r2SCAN predicts that the Y-Mg-Ga compound Y2MgGa2 (space group #127) has an absorption cross section per unit volume of a small sphere in water from 400 to 700 nm of 19 μm²/μm³ and an absorption cross section per unit volume of a small sphere in water from 700 to 1350 nm of 9.3 μm²/μm³.

r²SCAN+rVV10 gives RbNaSiS3 (space group P-1) a formation energy from the elements of -1.25 eV per atom.

r²SCAN+U gives the yttrium nickel rhodium oxide Y2NiRhO6 (space group #12) a formation energy from the elements of -2.48 eV per atom.

r²SCAN+rVV10 predicts that the cesium rubidium potassium arsenide Cs4RbKAs2 (space group #187) has an average volume of cesium atoms by Bader partitioning of 43.0 Å3, an average volume of rubidium atoms by Bader partitioning of 32.7 Å3, an average volume of potassium atoms by Bader partitioning of 27.1 Å3 and an average volume of arsenic atoms by Bader partitioning of 57.7 Å3.

r²SCAN+rVV10 predicts that the potassium yttrium neptunium sulfide K4Y3NpS8 (space group #166) has a formation energy from the elements of -2.14 eV per atom.

r2SCAN gives CaBi7Ti6O24 (space group P1) an absolute difference between majority- and minority-spin VBM energies of 0.44 eV and an E_CBM(opposite spin) − E_CBM of 2.22 eV.

r2SCAN predicts that the chromium nickel antimonide CrNi12Sb3 (space group #123) has a magnitude of m_s(Cr) with SOC of 2.64 μ_B and a total spin mag. moment incl. SO coupling of 3.91 μB per formula unit.

r²SCAN+rVV10 predicts that C10H8BiCl3N2 (space group #2) has a compression modulus of 20 GPa.

r²SCAN shifted to the HSE06 gap gives the lithium calcium plutonium oxide LiCa2PuO6 (space group #14) a direct optical absorption onset E_onset at 1 μm⁻¹ of 3.50 eV, a theoretical absorption edge offset above E_g of 0.34 eV, a direct optical absorption onset E_onset at 10 μm⁻¹ of 3.67 eV, a direct absorption coefficient at 589 nm of 0.00 per μm and an ideal PCE at 0.5 μm absorber thickness (direct transitions only) of 1.3 %.

r2SCAN gives the Fe-Ni-Al compound FeNi2Al3 (space group #123) a mean Bader effective charge Q_B of Fe of -2.06 e, a mean Bader effective charge Q_B of Ni of -1.75 e and a mean Bader effective charge Q_B of Al of 1.86 e.

r²SCAN+rVV10 shifted to the HSE06 gap predicts that Rb3Y2ScTe6 (space group C2/m) has a long-wavelength refractive index of 2.47, an optical dielectric constant of 6.09, a n at 589 nm of 2.76, a birefringence Δn at long wavelengths of 0.158, a birefringence at 589 nm of 0.290 and a direct optical absorption onset E_onset at 1 μm⁻¹ of 2.67 eV.

r2SCAN predicts that the strontium rhodium silver carbide Sr2RhAgC (space group #123) has a main component V_zz of the EFG tensor at Ag of -1.16 ×10²¹ V/m², an asymmetry parameter of the electric field gradient at Ag of 0.00, a main component V_zz of the EFG tensor at C of -5.26 ×10²¹ V/m² and an asymmetry parameter of the electric field gradient at C of 0.00.